Simulation summary

Q: What does r2SCAN+rVV10 give for polar orthorhombic (Pca21) Hf0.5Zr0.5O2 with Sc on 12.5% of the cation sites and compensating vacancies on 3.12% of the O sites ((001) film at -2% biaxial strain, one quasi-random Hf14Zr14Sc4O62 cell, single domain, axis 1 the long one and 3 along the polarization as counted from fluorite) (remark: the polar phase is strongly distorted)?
A: The clamped-ion component C33 of the elastic tensor is 480 GPa.

Task: estimate the transition-state theory with Eckart tunneling on r2SCAN-D4//ωB97X-D3(BJ) result for the gas-phase oxidative addition PtCl2(CO) + N2H4 → Pt(NH2)2Cl2(CO) (remark: the same calculation in ωB97M-V missed its lab check on rates; spin-contaminated; may be far slower at low pressure; the pair may be trapped as a complex).
Answer: log10 of the high-pressure-limit rate constant (cm³ molecule⁻¹ s⁻¹) at 100 °C -16.9, log10 of the high-pressure-limit rate constant (cm³ molecule⁻¹ s⁻¹) at 200 °C -16.4, log10 of the high-pressure-limit rate constant (cm³ molecule⁻¹ s⁻¹) at 300 °C -16.0 and log10 of the high-pressure-limit rate constant (cm³ molecule⁻¹ s⁻¹) at 400 °C -15.7

Q: What does HSE06 hybrid DFT give for SrBi3 (space group Pm-3m) (r2SCAN structure) (remark: without dispersion, so weakly bound layers or chains may lie too far apart)?
A: The mean Fermi velocity vF is 12.3 ×10⁵ m/s.

Task: estimate the CCSD(T)//ωB97X-D3(BJ) result for the gas-phase dissociation Al(OiPr) → Al + OiPr (remark: not checked against measurements).
Answer: BDE at 0 K 5.16 eV

Q: What does r2SCAN on r2SCAN+rVV10 geometries give for a slab model of the orthorhombic Pca21 Hf0.5Zr0.5O2 (111) surface (free-standing, 5 cation layers) (polar axis c, Hf and Zr in alternate planes, at -1.5% biaxial strain, with 1 × (OH⁻ added on the positive face and H⁺ added on the negative face) per 44 Å² cell) (remark: not checked against measurements)?
A: The surface energy per unit area (mean of both faces, relative to the equally strained crystal and free H2O at 0 K) is 0.92 J/m^2, the energy relative to the bulk monoclinic (P21/c) phase without strain and free H2O at 0 K is 331.6 meV per cation, the E_bulk(parent crystal, same strain) − E_bulk(monoclinic P21/c, unstrained) is 79.9 meV per cation and the reaction energy relative to the bare film per pair of charges added to the surfaces, with uptake of H2O (negative if favorable) is -2.405 eV.

Task: estimate the harmonic transition-state theory on r2SCAN+rVV10//rev-vdW-DF2 result for the elementary step CH2N* + * → HCN* + H* on W(110) (remark: the same calculation in rev-vdW-DF2 missed its lab check on barriers).
Answer: log10(kf/s⁻¹) at 200 °C 11.6, log10(kf/s⁻¹) at 300 °C 11.9, log10(kf/s⁻¹) at 400 °C 12.1 and log10 of the reverse rate constant in s⁻¹ at 300 °C, per site at unit coverages 1.0

Q: What does ωB97M-V//ωB97X-D3(BJ) give for gaseous OsO (name: osmium monoxide) (remark: a ground state's spin is unsure; spin-contaminated; lacks the spin-orbit correction)?
A: The energy change on structural relaxation of the cation after vertical ionization is -0.12 eV and the energy change of the anion on relaxation from the neutral geometry is -0.53 eV.

Task: estimate the DD-PBE0 on HSE06 geometries result for N at an interstitial site in monoclinic HfO2 (charge 0, spin 1/2, about C1 symmetry, nucleus: O with 3 Hf at 2.04 to 2.11 Å, 3.18 Å from the atom with the most spin) (remark: the sign means little, as η is near 1).
Answer: ¹⁷O NQCC 1.01 MHz

Q: What does r2SCAN+rVV10 give for trimethoxy(propyl)silane adsorbed on amorphous WO3 with 4.1 OH/nm² (model of the native oxide on W) (cell footprint 1.46 nm²) (remark: one patch of a glass that a learned potential made)?
A: The dipole moment change per cell upon adsorption (positive end outward = positive) is 0.64 e Å, the zero-point correction to the adsorption energy, ΔE_ZPE is 0.07 eV and the entropy of adsorption in the harmonic approximation at 250 °C and 1 bar is -227 J/(mol K).

Q: What does PBE0-D3(BJ)//ωB97X-D3(BJ) give for the gas-phase abstraction MoBr4 + SiH3 → MoBr3 + SiH3Br (remark: the same calculation in ωB97M-V missed its lab check on transition metals' reaction enthalpies)?
A: The ΔH_rxn at 298 K is -98.4 kJ mol⁻¹.

Task: estimate the non-spin-polarized r2SCAN+rVV10//rev-vdW-DF2 in VASP result for the reaction Mo(C6H6)* → Mo(cyclo[CCHCHCHCHCH])* + H* on tetragonal MoSi2(112) (remark: the same calculation in rev-vdW-DF2 missed its lab check; these minima needn't be the lowest).
Answer: ETS − E_min, with min the local minimum just before the transition state 2.021 eV and ETS − E(local minimum just after the TS) 0.964 eV

Task: estimate the transition-state theory on ωB97M-V//PBE0-D3(BJ) result for the gas-phase reaction Mo(OtBu)6 + NH3 → Mo(NH2)(OtBu)5 + tBuOH (remark: not checked against measurements; the barrier from the reactants' complex may be much higher).
Answer: log10 of the pseudo-first-order rate coefficient (s⁻¹) at 200 °C under 100 Pa of the co-reactant -19.8, log10 of the pseudo-first-order rate coefficient (s⁻¹) at 300 °C under 100 Pa of the co-reactant -16.2 and log10 of the pseudo-first-order rate coefficient (s⁻¹) at 400 °C under 100 Pa of the co-reactant -13.6

Q: What does B2GP-PLYP-D3(BJ)//ωB97X-D3(BJ) give for the gas-phase dissociative electron attachment e⁻ + NMe3 → NMe2 + CH3⁻ (parent molecule: trimethylamine) (remark: not checked against measurements)?
A: The thermodynamic energy threshold E_thr at 0 K is 3.25 eV.

Task: estimate the rev-vdW-DF2 result for BMe3 adsorbed on bare Co(0001) (molecular adsorption, coverage 1.19 nm⁻²).
Answer: shortest bond from adsorbate H to surface Co 1.84 angstrom

Task: estimate the ωB97M-V/SMD//B3LYP-D4 result for the attack by water, facilitated by aqueous H2PO4⁻, that cleaves the Si–N linkage of a Si(NH2)2F-NHSiH3 cluster representing silicon nitride (3 added explicit waters, c(etchant) = 1 mol/L, along the associative path) (remark: this method missed its lab check; in ωB97M-V/SMD it lies below a neighboring minimum, so is no barrier from that side).
Answer: G(TS2) − G(separated reactants) for H transfer at 25 °C 24.1 kJ mol⁻¹, ΔG‡ for H transfer via TS3 measured from the separated reactants at 25 °C 3.1 kJ mol⁻¹ and Gibbs energy of the sixth transition state relative to the separated reactants (H transfer, 25 °C) -21.2 kJ/mol

Q: What does r2SCAN+rVV10 with PBEsol's Born charges and ε∞ give for a (101) superlattice of rutile TiO2 and ZrO2 (2 and 1 cation planes in turn, stress-free, space group P21/c, the ideal rutile cell's axes, single domain at 0 K and fixed strain) (remark: this method missed its lab check; the rutile cell can't hold a distortion that may lower it; undoped rutile TiO2 comes out much too soft)?
A: The relative permittivity perpendicular to the layers, evaluated between ±1 MV/cm is 93.8, the field-induced out-of-plane polarization at 1 MV/cm is 8.21 μC cm⁻² and the energy storage density (ESD) for a cross-plane field of 1 MV/cm is 4.11 J/cm³.

Task: estimate the harmonic transition-state theory on optB88-vdW//rev-vdW-DF2 result for the bond-breaking step that turns adsorbed CH3CHCH into adsorbed CH3CCH plus hydrogen adatom on Co/Si-terminated CoSi(100) (remark: the same calculation in rev-vdW-DF2 missed its lab check on barriers; a much lower path may exist).
Answer: log10(kf/s⁻¹) at 200 °C -1.4, log10(kf/s⁻¹) at 300 °C 1.1, log10(kf/s⁻¹) at 400 °C 2.9 and log10 of the reverse rate constant in s⁻¹ at 300 °C, per site at unit coverages 7.0

Q: What does PBEsol on r2SCAN+rVV10 geometries give for perovskite-phase SrHfO3 with 2 lanthanum substituted for strontium and 1 strontium vacancy for every 8 formula units (lowest-energy configuration found, zero stress, space group Pm, pseudocubic axes with a ≤ b ≤ c) (remark: this method missed its lab check)?
A: The optical dielectric constant ε_opt (E ∥ a) is 4.50, the high-frequency dielectric constant along b is 4.49 and the optical dielectric constant along the c axis is 4.51.

Q: What does r2SCAN meta-GGA give for Si on In's site next to a vacancy of In in bixbyite In2O3 (space group Ia-3) (in the lowest form on its migration path) (remark: a rival form or path lies close; not checked against measurements)?
A: The lowest principal value of the force dipole tensor at defect charge q = -2, Fermi level at the top of the valence band (positive when it dilates the crystal) is -10.5 eV, the median eigenvalue of Pij for q = -2 and EF = Ev (positive = lattice expansion) is 0.0 eV and the highest elastic dipole principal value for the defect with charge -2, Fermi level at the top of the valence band (expansion positive) is 10.9 eV.

Task: estimate the r2SCAN-D4/SMD//B3LYP-D4 result for H2O2-induced Ge–N bond breaking without O–O dissociation at an oxidized germanium nitride surface in water (cluster model: Ge(OH)3-NH2) (3 added explicit waters, c(etchant) = 1 mol/L, along the associative path) (remark: this method missed its lab check).
Answer: G(reactant complex) − G(separated reactants) at 25 °C 3.0 kJ mol⁻¹, free energy of TS1 with respect to the isolated reactants at 25 °C (Ge–O formation with 2 H transfers) 23.3 kJ mol⁻¹, free energy of intermediate 1 (adduct) at 25 °C with respect to the separated reactants -26.2 kJ mol⁻¹, Gibbs energy at 25 °C of the second transition state, where the germanium–oxygen bond forms, referenced to infinitely separated reactants 11.1 kJ mol⁻¹, Gibbs free energy of the second intermediate (adduct) relative to the separated reactants at 25 °C -1.4 kJ mol⁻¹ and TS3 Gibbs energy vs. free reactants (3 H transfers, 25 °C) 5.3 kJ mol⁻¹

Task: estimate the r2SCAN+rVV10 on rescaled rev-vdW-DF2 geometries result for a substitutional Mg atom in the top layer of Rh(111) (remark: the same calculation in rev-vdW-DF2 missed its lab check on pure metals; the slab may have a lower magnetic state).
Answer: Mg_Rh defect formation energy with chemical potentials from solid Mg and solid Rh -1.42 eV and segregation energy relative to the equivalent site 4.3 Å below the surface (negative if this site is favored) -0.87 eV

Q: What does one-shot HSE06 on r2SCAN+rVV10 orbitals and geometries give for a β-Ga2O3 film (C2/m phase, (100) orientation, free-standing, 6 cation layers) (hkl for a 12.2 × 3.0 × 5.8 Å cell, 2×1 in-plane cell, +4 H2O per face per 35 Å²) (remark: this method missed its lab check; some molecules are loosely bound and turn easily; sensitive to the arrangement of H; the k-mesh can miss a band edge)?
A: The ionisation potential from the bulk valence band maximum averaged over the two faces is 7.56 eV.

Q: What does r2SCAN + Boltzmann transport with a constant mean free path give for CuAl2-type AgIn2 (geometry optimized at the r²SCAN level) (remark: not checked against measurements)?
A: The transverse orbital magnetoresistance Δρ/ρ at Bλ = 100 T nm (averaged over three axes) is 3.5 %, the transverse orbital magnetoresistance Δρ/ρ at Bλ = 1000 T nm (averaged over three axes) is 75 %, the orbital LMR at B × MFP = 100 T nm (mean of three axes) is 2.1 % and the orbital LMR at B × MFP = 1000 T nm (mean of three axes) is 33 %.

Task: estimate the PBEsol + Kubo-Greenwood result for oxygen atoms inserted at random interstitial positions in CuAl2 (space group I4/mcm, tetragonal) (mean over directions with stationary atoms, 11.9 defects for every 100 sites of the host lattice) (remark: not checked against measurements; a cell changed shape, which a film might not allow).
Answer: residual resistivity ρ0 59.0 micro-ohm cm and ratio of residual resistivity ρ0 to defect content 5.0 μΩ cm per % of sites